{"compound": "elementary step Ta(CH3O)5(ad) → Ta(CH3O)4(ad) + CH3O(ad) on ε-TaN(10-11) terminated by N atoms", "method": "optB88-vdW//rev-vdW-DF2", "remark": "this method puts whole depositions too far uphill", "ΔE_rxn (species adsorbed separately) [eV]": -1.33}
{"compound": "diffusion of the interstitial O along the coincidence interface of C54 TiSi2(001) with N-terminated TiN(111)", "system": "interface built from 7 and 19 surface cells respectively, rotated 4.2° relative to each other, TiN strain components -3.1% and -3.6%, shortest cell edge a and longest c", "method": "PBEsol", "remark": "the same calculation in r2SCAN missed its lab check; an idealized interface; some host atoms leave their sites in the lowest form", "energy of the defect at the boundary minus that of the same defect in bulk TiSi2 [eV]": -2.44}
{"compound": "cubic Cu2O (cuprous oxide)", "space_group": "Pn-3m", "system": "pair made of nitrogen at the oxygen position and nitrogen at the oxygen position, most stable geometry for each charge state", "method": "HSE06", "remark": "the supercell may bias an open shell's anisotropy; not checked against measurements", "lowest eigenvalue of the elastic dipole tensor in charge state -1, with the Fermi level at the VBM (positive for lattice expansion) [eV]": -4.1, "elastic dipole P_mid (intermediate eigenvalue, positive for outward expansion of the crystal), charge -1, EF = VBM [eV]": -2.4, "P1 in the -1 charge state for EF = Ev (elastic dipole principal values ordered P1 ≥ P2 ≥ P3, positive for dilatation of the crystal) [eV]": -2.4}
{"compound": "layered hexagonal (held flat) ZnO with Ga on 8.33% of the cation sites and compensating vacancies on 4.17% of the cation sites", "system": "stress-free, one quasi-random Zn42Ga4O48 cell", "method": "HSE06 on r2SCAN+rVV10 geometries", "remark": "not checked against measurements", "ΔE vs. wurtzite (B4) [meV per formula unit]": 105.3}
{"compound": "hexagonal La2O3(0001) hydroxylated to 10.0 OH groups per nm²", "system": "band of the O-H stretch of OH bonded to three La (the lower in wavenumber of 2 such; one mode per cell) at the reacting site before the step O-H* + O-HfCl3* → (O)2HfCl2* + HCl (earlier: HfCl4 binds at O-H and loses Cl as HCl), simulation cell of 1.2 nm²", "method": "r2SCAN+rVV10", "remark": "such values missed their lab check in r2SCAN+rVV10; one of several forms of this termination", "harmonic vibrational wavenumber ν̃ [cm-1]": 3763, "Morse-corrected vibrational frequency [cm-1]": 3572, "harmonic frequency with H replaced by D [cm-1]": 2740}
{"compound": "a-InGaZnO (In:Ga:Zn = 2:1:2)", "system": "random atom, pristine", "method": "r2SCAN ΔSCF", "remark": "not checked against measurements; a learned potential made the glass", "mean O 1s core-level binding-energy shift over 56 sites (relative to the O mean in the defect-free film) [eV]": -0.05, "O 1s BE shift vs. the defect-free film's O mean (lowest of 56 sites) [eV]": -0.74, "O 1s binding energy minus its mean over O atoms in the defect-free film, highest of 56 sites [eV]": 0.78, "1σ spread of the O 1s core-level binding-energy shift over 56 sites [eV]": 0.39, "relative O 1s binding energy (O mean in the defect-free film set to zero), mean across the 5 sites with 2 Ga + 1 Zn coordination [eV]": 0.28}
{"compound": "HfZrO4 (HZO)", "space_group": "Pc", "system": "pair made of lanthanum at the hafnium position and tantalum at the hafnium position, polar orthorhombic phase, Hf and Zr in alternate (001) planes, charge -2, atom: Zr with 8 O at 2.04 to 2.40 Å, 3.6 Å from the defect", "method": "r2SCAN", "remark": "the ground state's spin is unsure", "QTAIM atomic charge of Zr in the ground state [e]": 2.66}
{"compound": "the reaction Ru(CH3)(CO)2* → Ru(CO)2* + CH3* on Ru(0001)", "method": "optB88-vdW//rev-vdW-DF2", "remark": "the same calculation in rev-vdW-DF2 missed its lab check; a ligand is bound by another atom than usual", "activation energy from the adsorbed reactant [eV]": 0.32}
{"compound": "bixbyite yttrium oxide", "system": "pair made of fluorine at the oxygen position and zirconium at the yttrium position, charge -1, spin 1/2, on the Y site with 6 O at a mean 2.28 Å, about C1 symmetry, nucleus: Y with 5 O at 2.22 to 2.35 Å and 1 F at 2.31 Å, with the most spin", "method": "PBEsol on HSE06 geometries", "remark": "hardly checked against measurements for such a metal; the orbital term is left out, and may be large; the isotropic part lacks core polarization", "⁸⁹Y isotropic hyperfine coupling constant [MHz]": -54.7, "A_dip(⁸⁹Y) (A∥ = A_iso + 2A_dip) [MHz]": -2.77}
{"compound": "TiO2-terminated tetragonal SrTiO3 (001), originally clean, after adsorbing 7.4 HBr per square nanometre", "system": "cell area 1.21 nm²", "method": "r2SCAN+rVV10", "remark": "a rebuilt layer, which a real surface needn't reach", "d_Br-Ti (avg.), added Br bound to 1 Ti [Å]": 2.432}
{"compound": "Si(100)-(2×1), with one Cl on each dimer atom", "system": "F atom (in F2Si; bonded to Si; one of 2 alike) of reacted SiF2 (turned into ClF2Si (with Cl from the slab, on Si)), coverage 0.85 per nm²", "method": "r2SCAN on r2SCAN+rVV10 geometries", "remark": "other products may be lower", "Q_Bader of F (ground state) [e]": -0.84, "net Bader charge of the core-ionized fluorine atom, core-hole charge included [e]": -0.03, "Bader electron gain ΔN of the adsorbate in response to core ionization (overestimates the transferred charge)": 0.56}
{"compound": "non-polar orthorhombic (Pbcn) HfO2 with Ti on 12.5% of the cation sites", "system": "clamped to the polar phase's (001) plane at -2% biaxial strain, in its own lowest orientation, one quasi-random Hf28Ti4O64 cell", "method": "r2SCAN+rVV10", "mean qB(Ti) [e]": 2.38, "mean qB(Hf) [e]": 2.74, "mean qB(O) [e]": -1.35}
{"compound": "orthorhombic Hf0.5Zr0.5O2(100) on amorphous SiO2", "system": "Hf atom (bonded to 2 F at 1.93 to 2.08 Å and 5 O at 2.06 to 2.40 Å; bonded to the added F; 1.1 Å into the orthorhombic Hf0.5Zr0.5O2 from the interface) at an O vacancy with added 2 F (charge +1; spin moment 1 μB; at the interface) in a stack", "method": "HSE06", "remark": "one small model of the interface; the alloy is an ordered stand-in", "IAO-derived net atomic charge q(Hf) in the ground state [e]": 1.66}
{"compound": "a-InGaZnO (In:Ga:Zn = 2:3:1)", "system": "O atom (bonded to 3 Ga; 3.87 Å from the defect) at interstitial H (charge -1; as a hydroxyl; nearest metals Ga at 2.3 Å, Zn at 2.5 Å, Zn at 2.8 Å, Ga at 2.9 Å and In at 2.9 Å)", "method": "r2SCAN", "remark": "not checked against measurements; a learned potential made the glass; it may ionize in a larger cell; metals trap two of the electrons, and in HSE06 such forms are almost never as stable as charge +1; without the cell's charged background, about 0.2 eV higher per unit of positive charge; with the core hole its sign may differ", "O 1s XPS binding energy shift (initial-state approximation) referenced to the mean of all O sites in the defect-free film [eV]": 0.43, "defect-induced initial-state shift in the O 1s binding energy of the same atom [eV]": 0.19}
{"compound": "layered hexagonal (held flat) ZnO with Ge on 2.08% of the cation sites and compensating vacancies on 2.08% of the cation sites", "system": "stress-free, one quasi-random Zn46GeO48 cell", "method": "PBEsol", "remark": "not checked against measurements", "ΔE vs. wurtzite (B4) [meV per formula unit]": 105.2}
{"compound": "cyclo[CCH2CH2CHCHCH2CH2CH] adsorbed on the (111) face of Ir carrying an N precoverage of 3.9 per nm²", "system": "A = 1.03 nm²", "method": "r2SCAN+rVV10//rev-vdW-DF2", "remark": "the same calculation in rev-vdW-DF2 missed its lab check on clean surfaces; the layer rearranges into a higher form than its reference, and a lower one may exist", "formation energy relative to CH4(g) and H2(g) [eV]": 7.44, "adsorption energy penalty vs. the clean surface (positive = weaker binding) [eV]": 0.62}